Within HSE06 + spin-orbit coupling, Al2GeSe [I-42d] is found to have an intrinsic Seebeck coefficient at 900 K with DOS scattering of -927 uV/K. rhombohedral IrAuSe2 [R-3m, rhombohedral] was studied in r2SCAN + spin-orbit coupling (remark: The undoped crystal's own electrons and holes change the coefficient by 10 μV/K or more up to 10¹⁸ per cm³ at 600 K and up to 10¹⁹ at 900 K, and the second set's often at heavier doping and lower temperature too. Those values, of which some even have their sign reversed, hang on the gap, and on giving electrons and holes the same relaxation time. r2SCAN usually makes a gap too narrow. HSE06 gives these bands a gap of 1.40 eV), where its intrinsic Seebeck coefficient at 600 K with DOS scattering equals -591 uV/K and its intrinsic Seebeck coefficient at 900 K with DOS scattering equals -399 uV/K. Zr3Ni2Pd2Sb4 [Pm] was studied in HSE06 + spin-orbit coupling, where its intrinsic Seebeck coefficient at 300 K with DOS scattering equals 32 uV/K, its intrinsic Seebeck coefficient at 600 K with DOS scattering equals 49 uV/K and its intrinsic Seebeck coefficient at 900 K with DOS scattering equals 44 uV/K. monoclinic ZrCu2TeSeS [C2/m, monoclinic] was studied in r2SCAN + spin-orbit coupling (remark: The undoped crystal's own electrons and holes change the coefficient by 10 μV/K or more up to 10¹⁹ per cm³ at 600 K and up to 10¹⁹ at 900 K, and the second set's often at heavier doping and lower temperature too. Those values hang on the gap, and on giving electrons and holes the same relaxation time. r2SCAN usually makes a gap too narrow. HSE06 gives these bands a gap of 0.70 eV), where its intrinsic Seebeck coefficient at 300 K with DOS scattering equals 432 uV/K, its intrinsic Seebeck coefficient at 600 K with DOS scattering equals 266 uV/K and its intrinsic Seebeck coefficient at 900 K with DOS scattering equals 203 uV/K. Within r2SCAN + spin-orbit coupling, triclinic SrRh2P4O14 [P-1, triclinic] is found to have an intrinsic Seebeck coefficient at 900 K with DOS scattering of -796 uV/K. tetragonal Sn2CdBeP4 [I-4, tetragonal] was studied in r2SCAN + spin-orbit coupling, where its intrinsic Seebeck coefficient at 600 K with DOS scattering equals -500 uV/K and its intrinsic Seebeck coefficient at 900 K with DOS scattering equals -315 uV/K. Cd2GeSiP4 [I-4] was studied in r2SCAN + spin-orbit coupling, where its intrinsic Seebeck coefficient at 900 K with DOS scattering equals -225 uV/K. Within r2SCAN + spin-orbit coupling, 2H-MoTe2 (remark: The undoped crystal's own electrons and holes change the coefficient by 10 μV/K or more up to 10¹⁹ per cm³ at 900 K, and the second set's often at heavier doping and lower temperature too. Those values, of which some even have their sign reversed, hang on the gap, and on giving electrons and holes the same relaxation time. r2SCAN usually makes a gap too narrow. HSE06 gives these bands a gap of 1.15 eV) is found to have an intrinsic Seebeck coefficient at 600 K with DOS scattering of -239 uV/K and an intrinsic Seebeck coefficient at 900 K with DOS scattering of -136 uV/K.